First-principles data

[HSE06 hybrid DFT] Sn on In's site with added H near the interface of amorphous Al2O3 on amorphous In3GaZn2O8, 6.6 Å into the amorphous In3GaZn2O8 from interface 1 (remark: one site in one model; not checked against measurements): E_b(H) referenced to H interstitial 5.3 Å inside a-In3GaZn2O8, bound > 0, E_F = E_V of a-In3GaZn2O8 = -0.66 eV, E_b (positive if bound) vs. interstitial H 5.3 Å into amorphous In3GaZn2O8, E_F at mid-gap of amorphous In3GaZn2O8 = -0.66 eV, binding energy versus interstitial H 5.3 Å into amorphous In3GaZn2O8, positive if bound, n-type limit with E_F at the a-In3GaZn2O8 CBM = -0.66 eV